First-principles data

Crystal; Symmetry; System; Theory; Remark; Result
BaSi₂; P4₃32; -; rev-vdW-DF2; doubtful: the k-points may have missed a band edge, or a crossing of bands; calculated HOMO-LUMO gap 0.041 eV
kesterite ZnCu₂GeTe₄; -; -; PBE0+SOC; -; calculated HOMO-LUMO gap 1.091 eV
ordered Cd₀.₅Hg₀.₅S₀.₅Se₀.₅; P3m1; I incorporated on the S sublattice (I_S) (next to 4 Cd), 1 of 9 replaced; HSE; -; calculated HOMO-LUMO gap 0.000 eV
KN₂O₂SF₅; P2₁/m; Cl incorporated on the O sublattice (Cl_O) (2-fold site), 1 of 8 replaced; LC-ωPBE; -; "calculated HOMO-LUMO gap 7.768 eV; total magnetic moment per cell 1 Bohr magnetons; largest local spin magnetic moment μ_spin 0.327 Bohr magnetons"
Ga2Al4N3P3; Cm; -; GGA-PBEsol; -; calculated HOMO-LUMO gap 0.152 eV
ScAgTiS4; Imma; -; rMS-RPBEl; -; calculated HOMO-LUMO gap 0.062 eV
Ga₈NAs₇; R3; neutral N antisite on the As site (N_As) (site 2 of 3), 32 atoms/cell; GGA-PBEsol; -; calculated HOMO-LUMO gap 0.000 eV
AlSc₆N₇; R3̄m; Ge incorporated on the N sublattice (Ge_N) (site 1 of 4), x_Ge = 4.76%; PBE0; doubtful: the moment doesn't fit the electron count, so bands are partly filled on this k-mesh; "calculated HOMO-LUMO gap 0.000 eV; total magnetic moment per cell 0.555 Bohr magnetons; largest local spin magnetic moment μ_spin 0.181 Bohr magnetons"
Hg₃SSe₂; Cm; Zn incorporated on the Hg sublattice (Zn_Hg) (next to 1 S and 3 Se), 1 of 18 replaced; HSE; -; calculated HOMO-LUMO gap 0.178 eV
Pt₂Sn₂TiSe₁₀; P3m1; Nb incorporated on the Pt sublattice (Nb_Pt) (site 1 of 2), 1 of 6 replaced; HSE; -; "calculated HOMO-LUMO gap 0.162 eV; largest local spin magnetic moment μ_spin 0.679 Bohr magnetons"
SiSe₂; P2₁/c; Pb incorporated on the Si sublattice (Pb_Si) (site 2 of 2), 1 of 8 replaced; HISS; -; calculated HOMO-LUMO gap 1.802 eV
scheelite-type BaMoO4; I41/a; Ru substituting for Mo, 1 in 8; RS-DDH; -; "calculated HOMO-LUMO gap 3.753 eV; total magnetic moment per cell 2 Bohr magnetons; largest local spin magnetic moment μ_spin 0.973 Bohr magnetons"
Ga₆P₅Sb; P3m1; Sn incorporated on the Ga sublattice (Sn_Ga) (site 2 of 6), 1 of 24 replaced; r²SCAN+rVV10; -; calculated HOMO-LUMO gap 0.000 eV
C₃N; Cmmm; S incorporated on the N sublattice (S_N), x_S = 25%; PBE0; doubtful: the moment doesn't fit the electron count, so bands are partly filled on this k-mesh; "calculated HOMO-LUMO gap 0.000 eV; total magnetic moment per cell 0.778 Bohr magnetons; largest local spin magnetic moment μ_spin 0.219 Bohr magnetons"
β-K2SO4-type Ba₂SiO₄; -; Fe incorporated on the Si sublattice (Fe_Si), 1 of 4 replaced; r²SCAN+rVV10; -; calculated HOMO-LUMO gap 0.786 eV
ordered HgS₀.₂₅Se₀.₇₅; P3m1; -; r²SCAN; -; calculated HOMO-LUMO gap 0.000 eV
Bi₂MgF₁₂; P1̄; Cl incorporated on the F sublattice (Cl_F) (site 4 of 6), 1 of 24 replaced; GW (G0W0@r²SCAN); -; calculated HOMO-LUMO gap 5.090 eV
CdAg₄Ge₂S₇; Cc; Zn incorporated on the Ge sublattice (Zn_Ge) (site 2 of 2), 1 of 4 replaced; HSE; -; calculated HOMO-LUMO gap 0.000 eV
WMn₃O₆; R3̄; Ta incorporated on the W sublattice (Ta_W) (site 1 of 2), 1 of 4 replaced; M05-2X; not the ground state; "calculated HOMO-LUMO gap 0.000 eV; total magnetic moment per cell 59 Bohr magnetons; largest local spin magnetic moment μ_spin 4.539 Bohr magnetons"
MoW₂Te₆; P6̄m2; Bi incorporated on the Mo sublattice (Bi_Mo), 1 of 4 replaced; HSE; doubtful: the moment doesn't fit the electron count, so bands are partly filled on this k-mesh; "calculated HOMO-LUMO gap 0.000 eV; total magnetic moment per cell 2.5 Bohr magnetons; largest local spin magnetic moment μ_spin 0.412 Bohr magnetons"
AlIn₂PSb₂; Cm; neutral Sb vacancy (V_Sb) (site 1 of 4), 36 atoms/cell; GGA-PBEsol; -; calculated HOMO-LUMO gap 0.000 eV
RuAl2; Fddd; -; GGA-PBEsol; -; calculated HOMO-LUMO gap 0.077 eV
2H-CuScO₂; P6₃/mmc; vanadium incorporated on the Cu sublattice, x_V = 5.56%; HSE; -; "calculated HOMO-LUMO gap 1.590 eV; total magnetic moment per cell 2 Bohr magnetons; largest local spin magnetic moment μ_spin 1.500 Bohr magnetons"
Bi₂Ca₃Sb; P3̄1m; neutral native Sb interstitial (Sbᵢ), 36 atoms/cell; DFT-LDA; -; calculated HOMO-LUMO gap 0.000 eV
beta-ZnP2; P21/c; Pd substituting for P (site 4 of 4), 3.12% Pd; HSE; doubtful: a missing or small moment may come from starting with too little spin, or none; calculated HOMO-LUMO gap 0.000 eV
Li2VF6; P42/mnm; Zn substituting for Li, 1 in 8; PBE0; -; "calculated HOMO-LUMO gap 0.465 eV; total magnetic moment per cell 5 Bohr magnetons; largest local spin magnetic moment μ_spin 1.345 Bohr magnetons"
AuAsTe; Pca2₁; neutral Te vacancy (V_Te), 24 atoms/cell; mBEEF; -; calculated HOMO-LUMO gap 0.023 eV
In6P4AsSb; P3m1; neutral In vacancy (site 1 of 6), 36-atom cell; HSE; doubtful: the moment doesn't fit the electron count, so bands are partly filled on this k-mesh; "calculated HOMO-LUMO gap 0.000 eV; total magnetic moment per cell 2 Bohr magnetons; largest local spin magnetic moment μ_spin 0.425 Bohr magnetons"
RhK₂Rb₂O₄; C2/m; Pt incorporated on the Rh sublattice (Pt_Rh), 1 of 4 replaced; r²SCAN0; -; "calculated HOMO-LUMO gap 2.208 eV; total magnetic moment per cell 11 Bohr magnetons; largest local spin magnetic moment μ_spin 1.597 Bohr magnetons"
WLuO₄Cl; P1̄; neutral O vacancy (V_O) (site 1 of 4), 28 atoms/cell; r²SCAN; -; calculated HOMO-LUMO gap 1.691 eV
CaSb₇Te₆; R3m; large pair separation; r²SCAN+rVV10; -; calculated HOMO-LUMO gap 0.000 eV
Al₅NAs₃Sb; Cm; -; HSE; -; calculated HOMO-LUMO gap 0.000 eV